Computed values

| Crystal | Symmetry | System | Theory | Remark | Result |
|---|---|---|---|---|---|
| HfZrO4 | Pc | Ga on Hf's site next to Si on Hf's site, polar orthorhombic phase, Hf and Zr in alternate (001) planes, charge 0, spin 1/2, about C1 symmetry, nucleus: Zr with 7 O at 2.04 to 2.33 Å, 3.45 Å from the atom with the most spin | DD-PBE0 on HSE06 geometries | a lower, rearranged state exists; the sign means little, as η is near 1 | ⁹¹Zr quadrupole coupling constant CQ -31.3 MHz |
| monoclinic zirconium dioxide | - | La incorporated on the Zr sublattice paired with a H interstitial defect, charge +1, spin 1/2, about C1 symmetry, nucleus: Zr with 7 O at 2.03 to 2.32 Å, 3.95 Å from the atom with the most spin | HSE06 | a lower, rearranged state exists | ⁹¹Zr quadrupole coupling constant CQ 25.0 MHz; η 0.81; ∫(ρ↑ − ρ↓) dV over the atom's Voronoi cell 0.005 electrons; s-projected spin magnetization within the atom's PAW sphere 0.001 electrons; PAW-sphere p spin population of the atom 0.002 electrons; integrated d spin density inside the atomic PAW sphere 0.001 electrons |